{"compound": "TiTa2IrCo8", "space_group": "Cm", "system": "+1% biaxial strain in the (001) plane", "method": "PBE", "cell volume per atom [Å3/atom]": 12.4}